DFT results

According to GW (G0W0 from r2SCAN), SrCaSn (Pnma) (start: r²SCAN) has a computed band gap of 0.82 eV.